Crystal  Symmetry  Case  Method  Remark  Result
Zr3Si2  P4/mbm  (100) surface, 10.7 Å film  GGA-PBE  -  average distance from each atom to its closest neighbor 2.635 angstrom; film thickness measured between the outermost atomic centers 9.290 angstrom; shortest interatomic distance 2.419 angstrom
ordered MoAs0.5P0.5 (100)  Pmn21  6.5 Å thin film  r²SCAN  doubtful: it includes the strain energy of another functional's geometry  surface energy σ 1.86 J/m²
BiBrCdS2 (010)  C2/m  4.0 Å thin film  HSE06@PBE  -  calculated minimum direct energy gap 3.322 eV
rutile molybdenum(IV) oxide  P42/mnm  neutral molybdenum-site vacancy, simulation box of 24 atoms  revPBE  doubtful  DOS near EF (about ±0.4 eV) 0.473 states/eV per atom; spin polarization ratio near the Fermi energy 23.24 %; total spin magnetic moment of the cell 7.638 μ_B; maximum atom-resolved spin moment 1.598 μ_B
MoN3W2  P-62m  -  GGA-PBE  -  E_f -0.18 eV/atom
CoSi2 (cobalt disilicide)  -  (111) surface slab, ≈9 Å thick, Si → W substitution at the outermost Si sites  GGA-PBEsol  -  average distance from each atom to its closest neighbor 2.305 angstrom; thickness t measured between outermost atomic centres 7.879 angstrom; substituent–host nearest-neighbor distance in the film 2.313 angstrom
Mo3Se3Tl  P63/m  -  GFN1-xTB (tight binding)  -  calculated HOMO-LUMO energy gap ΔEHL 0.000 eV
BeMgO2  P3m1  neutral oxygen-site vacancy (next to 3 Be and 1 Mg), 36-atom cell, μi = μi(pure element)  SevenNet-l3i5 (machine-learned potential)  -  ΔEf 6.47 eV
ordered GaP0.5As0.5 (11-20)  P3m1  5.9 Å thin film  GGA-PBE  -  E_vac − E_CBM 4.53 eV
Y2PS  P4/mmm  -  SCAN  doubtful  DOS near EF (about ±0.4 eV) 0.294 states/eV per atom
ordered Sn0.5Ge0.25Si0.25  C2  -  GFN1-xTB (tight binding)  -  cell volume per atom 27.9 A^3/atom
ordered Hg0.5Zn0.5Se  P3m1  neutral zinc-site vacancy (site 3 of 3), 36-atom cell, μi = μi(pure element)  PW91  doubtful: it includes the strain energy of another functional's geometry  ΔEf 2.64 eV